DFT results

rhombohedral InGeTe<sub>2</sub> in R-3m; BEEF-vdW (remark: without LO-TO splitting); highest Γ-point phonon frequency: 127 1/cm
CsCuCl2 in P4/nmm; MACE-MPA-0 (machine-learned potential) (remark: without LO-TO splitting); highest Γ-point phonon frequency: 219 1/cm
Sr3TaN3 in Cmcm, on the lattice of Ca3TaN3; DFT (r2SCAN) (remark: without LO-TO splitting); highest Γ-point phonon frequency: 846 1/cm
rhombohedral MgSe (magnesium selenide) in R3m, +1% uniaxial strain parallel to [1-100]; DFT (r2SCAN) (remark: without LO-TO splitting); highest Γ-point phonon frequency: 313 1/cm
MgBeSbH in P3m1; DFT (r2SCAN) (remark: without LO-TO splitting); highest Γ-point phonon frequency: 1677 1/cm
monoclinic InGaBAlAs<sub>4</sub> in Pm, keeping the InGaBAlP<sub>4</sub> lattice; PET-OMAD-S (machine-learned potential) (remark: without LO-TO splitting); highest Γ-point phonon frequency: 630 1/cm
orthorhombic Sc<sub>3</sub>Se (scandium selenide) in Cmcm; PET-OMAD-S (machine-learned potential) (remark: without LO-TO splitting); highest Γ-point phonon frequency: 253 1/cm
tetragonal PbSi<sub>4</sub>C<sub>5</sub> in I-4; DFT (r2SCAN) (remark: without LO-TO splitting); highest Γ-point phonon frequency: 818 1/cm